First-principles data

tetragonal Li$_2$Mg$_3$Ir$_2$Al (P$\bar{4}$m2)
functional: r2SCAN
field gradient Vzz (Li): 0.02 ×10²¹ V/m²
field gradient Vzz (Al): 0.29 ×10²¹ V/m²
field gradient's asymmetry (Al): 0.00
quadrupole coupling size (Al): 1.03 MHz
highest NQR line (Al): 0.309 MHz

triclinic K$_2$Ni(H$_2$P$_2$O$_7$)$_2$·2H$_2$O (P$\bar{1}$)
functional: r²SCAN+U
electrons per atom (filled shells, P 3p): 1.1
band centre from the valence band top (filled shells, P 3p): -5.50 eV
electrons per atom (filled shells, O 2p): 5.0
band centre from the valence band top (filled shells, O 2p): -3.19 eV